Computed values

Task: estimate the r2SCAN+U result for rhombohedral O8PuRb3Y3 [R-3m, rhombohedral].
Answer: rubidium 4p occupation number per atom 5.9, occupied Rb 4p band center relative to the valence band maximum -11.09 eV, yttrium 4d occupation number per atom 1.2, occupied Y 4d band center relative to the valence band maximum -2.89 eV, plutonium 6d occupation number per atom 1.5 and occupied Pu 6d band center relative to the valence band maximum -3.34 eV

Q: What does r²SCAN give for tetragonal BaGe2MgPt [I-4m2, tetragonal]?
A: The germanium 4p occupation number per atom is 3.5 and the band center ε_4p − E_F of occupied Ge states is -2.43 eV.

Q: What does r²SCAN give for InSn3 [P-6m2]?
A: The tin 5p occupation number per atom is 2.3 and the band center ε_5p − E_F of occupied Sn states is -3.30 eV.

Task: estimate the r²SCAN result for orthorhombic NiRh5 [Pmmm, orthorhombic].
Answer: nickel 3d occupation number per atom 8.7, band center ε_3d − E_F of occupied Ni states -2.19 eV, rhodium 4d occupation number per atom 8.2 and band center ε_4d − E_F of occupied Rh states -3.13 eV

Task: estimate the r²SCAN result for hexagonal AuLaSn [P63/mmc, hexagonal].
Answer: tin 5s occupation number per atom 1.4, band center ε_5s − E_F of occupied Sn states -7.80 eV, tin 5p occupation number per atom 3.2 and band center ε_5p − E_F of occupied Sn states -2.45 eV

Q: What does r2SCAN+rVV10 give for Ba2PtSb3 [Fmmm]?
A: The barium 5p occupation number per atom is 6.0, the band center ε_5p − E_F of occupied Ba states is -13.71 eV, the platinum 5d occupation number per atom is 9.3, the band center ε_5d − E_F of occupied Pt states is -2.91 eV, the antimony 5s occupation number per atom is 1.7 and the band center ε_5s − E_F of occupied Sb states is -9.36 eV.

Q: What does r²SCAN give for BaIn7Sn5 [Imm2]?
A: The barium 5p occupation number per atom is 6.0, the band center ε_5p − E_F of occupied Ba states is -14.47 eV, the indium 5s occupation number per atom is 1.4, the band center ε_5s − E_F of occupied In states is -4.60 eV, the indium 5p occupation number per atom is 1.8 and the band center ε_5p − E_F of occupied In states is -3.54 eV.

Task: estimate the r²SCAN result for LaNiSb [F-43m].
Answer: antimony 5s occupation number per atom 1.5, occupied Sb 5s band center relative to the valence band maximum -9.11 eV, antimony 5p occupation number per atom 3.7 and occupied Sb 5p band center relative to the valence band maximum -2.51 eV

Task: estimate the r²SCAN result for trigonal H6KRhZn [P312, trigonal].
Answer: hydrogen 1s occupation number per atom 1.3 and occupied H 1s band center relative to the valence band maximum -3.27 eV

Q: What does r²SCAN give for Hf3RuGa3 [Cmcm]?
A: The gallium 4p occupation number per atom is 2.4 and the band center ε_4p − E_F of occupied Ga states is -3.17 eV.

Task: estimate the r²SCAN result for monoclinic ordered HfRhSb0.5As0.5 [Pm, monoclinic].
Answer: antimony 5p occupation number per atom 3.6, occupied Sb 5p band center relative to the valence band maximum -3.66 eV, arsenic 4s occupation number per atom 1.6, occupied As 4s band center relative to the valence band maximum -11.61 eV, arsenic 4p occupation number per atom 3.7 and occupied As 4p band center relative to the valence band maximum -3.73 eV

Q: What does r²SCAN give for rhombohedral Ag6Ba2GaZn [R-3m, rhombohedral]?
A: The barium 5p occupation number per atom is 6.0, the band center ε_5p − E_F of occupied Ba states is -14.40 eV, the silver 4d occupation number per atom is 9.9, the band center ε_4d − E_F of occupied Ag states is -5.03 eV, the zinc 3d occupation number per atom is 10 and the band center ε_3d − E_F of occupied Zn states is -7.50 eV.

Task: estimate the r²SCAN result for orthorhombic GeNbRu [Ima2, orthorhombic].
Answer: niobium 4d occupation number per atom 4.2, band center ε_4d − E_F of occupied Nb states -3.01 eV, ruthenium 4d occupation number per atom 7.3, band center ε_4d − E_F of occupied Ru states -2.99 eV, germanium 4s occupation number per atom 1.2 and band center ε_4s − E_F of occupied Ge states -10.13 eV

Q: What does r²SCAN give for tetragonal AgAs4Ir3La2 [P-4m2, tetragonal]?
A: The lanthanum 5d occupation number per atom is 2.2, the band center ε_5d − E_F of occupied La states is -2.90 eV, the lanthanum 4f occupation number per atom is 0.2, the band center ε_4f − E_F of occupied La states is -1.82 eV, the iridium 5d occupation number per atom is 8.0 and the band center ε_5d − E_F of occupied Ir states is -2.99 eV.

Q: What does r2SCAN+rVV10 give for C7H14AgF3O3S4Si [P21]?
A: The silver 4d occupation number per atom is 9.9, the occupied Ag 4d band center relative to the valence band maximum is -2.56 eV, the hydrogen 1s occupation number per atom is 0.6, the occupied H 1s band center relative to the valence band maximum is -5.38 eV, the silicon 3p occupation number per atom is 1.5 and the occupied Si 3p band center relative to the valence band maximum is -3.45 eV.

Task: estimate the r2SCAN+U result for orthorhombic Co2O6PaTl [Cmcm, orthorhombic].
Answer: protactinium 6d occupation number per atom 1.6, occupied Pa 6d band center relative to the valence band maximum -3.16 eV, protactinium 5f occupation number per atom 1.5, occupied Pa 5f band center relative to the valence band maximum -1.79 eV, oxygen 2p occupation number per atom 4.8 and occupied O 2p band center relative to the valence band maximum -2.16 eV

Task: estimate the r2SCAN+rVV10 result for triclinic C14H17NO [P-1, triclinic].
Answer: nitrogen 2p occupation number per atom 3.2 and occupied N 2p band center relative to the valence band maximum -4.40 eV

Task: estimate the r²SCAN result for triclinic Hf3O12Sc4 [P-1, triclinic].
Answer: scandium 3d occupation number per atom 1.2, occupied Sc 3d band center relative to the valence band maximum -2.47 eV, hafnium 5d occupation number per atom 1.7, occupied Hf 5d band center relative to the valence band maximum -3.10 eV, oxygen 2p occupation number per atom 5.0 and occupied O 2p band center relative to the valence band maximum -2.02 eV

Q: What does r2SCAN+U+rVV10 give for Sn2MoF8 [P-1]?
A: The fluorine 2p occupation number per atom is 5.6 and the occupied F 2p band center relative to the valence band maximum is -4.37 eV.

Task: estimate the r2SCAN+rVV10 result for rhombohedral Ac3K4PuS8 [R-3m, rhombohedral].
Answer: plutonium 5f occupation number per atom 5.3, occupied Pu 5f band center relative to the valence band maximum -0.59 eV, sulfur 3p occupation number per atom 4.8 and occupied S 3p band center relative to the valence band maximum -2.34 eV

Q: What does r²SCAN give for α-quartz-type GaAsO4 [P3121]?
A: The arsenic 4p occupation number per atom is 1.1, the occupied As 4p band center relative to the valence band maximum is -4.24 eV, the oxygen 2p occupation number per atom is 4.9 and the occupied O 2p band center relative to the valence band maximum is -1.88 eV.

Task: estimate the r²SCAN result for orthorhombic ordered Sc7Hf0.5Zr0.5 [Amm2, orthorhombic].
Answer: scandium 3d occupation number per atom 1.8, band center ε_3d − E_F of occupied Sc states -0.93 eV, hafnium 5d occupation number per atom 3.2, band center ε_5d − E_F of occupied Hf states -1.01 eV, zirconium 4d occupation number per atom 3.3 and band center ε_4d − E_F of occupied Zr states -1.01 eV

Q: What does r²SCAN give for cubic InNi2Zn [Fm-3m, cubic]?
A: The indium 5p occupation number per atom is 2.9 and the band center ε_5p − E_F of occupied In states is -3.96 eV.

Task: estimate the r2SCAN+rVV10 result for monoclinic Br2Cl2OTaTl [C2, monoclinic].
Answer: oxygen 2p occupation number per atom 4.8, occupied O 2p band center relative to the valence band maximum -3.32 eV, bromine 4p occupation number per atom 5.3, occupied Br 4p band center relative to the valence band maximum -1.65 eV, chlorine 3p occupation number per atom 5.3 and occupied Cl 3p band center relative to the valence band maximum -2.31 eV

Task: estimate the r2SCAN+U result for Ag3Cu2F7 [I4/mmm].
Answer: silver 4d occupation number per atom 10, occupied Ag 4d band center relative to the valence band maximum -1.01 eV, copper 3d occupation number per atom 9.1, occupied Cu 3d band center relative to the valence band maximum -3.57 eV, fluorine 2p occupation number per atom 5.7 and occupied F 2p band center relative to the valence band maximum -3.84 eV

Q: What does r²SCAN give for Nd3Ni6Ga2 [Im-3m]?
A: The gallium 4p occupation number per atom is 2.4 and the band center ε_4p − E_F of occupied Ga states is -3.04 eV.

Task: estimate the r²SCAN result for rhombohedral LiO4PZn [R3, rhombohedral].
Answer: zinc 3d occupation number per atom 9.9, occupied Zn 3d band center relative to the valence band maximum -3.84 eV, phosphorus 3p occupation number per atom 1.0, occupied P 3p band center relative to the valence band maximum -5.03 eV, oxygen 2p occupation number per atom 5.2 and occupied O 2p band center relative to the valence band maximum -2.76 eV

Task: estimate the r²SCAN result for monoclinic SbSc4Se2Te [P2/m, monoclinic].
Answer: tellurium 5s occupation number per atom 1.7, band center ε_5s − E_F of occupied Te states -12.65 eV, tellurium 5p occupation number per atom 4.7, band center ε_5p − E_F of occupied Te states -4.21 eV, selenium 4p occupation number per atom 4.7 and band center ε_4p − E_F of occupied Se states -5.27 eV

Task: estimate the r²SCAN result for tetragonal Be12Mn [I4/mmm, tetragonal].
Answer: manganese 3d occupation number per atom 5.7 and band center ε_3d − E_F of occupied Mn states -2.67 eV

Task: estimate the r²SCAN result for cubic AgLiMg2 [Fm-3m, cubic].
Answer: silver 4d occupation number per atom 9.9 and band center ε_4d − E_F of occupied Ag states -5.25 eV

Q: What does r2SCAN+rVV10 give for Cs2SeCl4 [I4/mmm]?
A: The cesium 5p occupation number per atom is 6.0, the occupied Cs 5p band center relative to the valence band maximum is -7.05 eV, the selenium 4p occupation number per atom is 3.7, the chlorine 3p occupation number per atom is 5.5 and the occupied Cl 3p band center relative to the valence band maximum is -2.30 eV.

Task: estimate the r²SCAN result for rhombohedral BaInZn2 [R3m, rhombohedral].
Answer: indium 5p occupation number per atom 3.2 and band center ε_5p − E_F of occupied In states -2.02 eV